{"formula": "interstitial C near the interface of SiO2 on 4H-SiC(11-20)", "case": "2.2 Å into the amorphous SiO2 from interface 1, bonded to 1 O + 1 Si at charge +2, bonded to 1 O + 2 Si at charge -2", "xc": "DFT-HSE06", "remark": "one site in one model; one charge is only metastable; includes a wider rearrangement of the stack; this method missed its lab check", "trap energy ET − EV for the 0/-1 transition, with EV of 4H-SiC [eV]": 3.55, "ε(0/-1) relative to the conduction band minimum of 4H-SiC, measured downward [eV]": -0.41, "Fermi level above the amorphous SiO2 VBM at which charge states 0 and -1 have equal formation energy [eV]": 5.91, "thermodynamic transition level (0/-1), energy below the conduction band minimum of amorphous SiO2 [eV]": 1.57}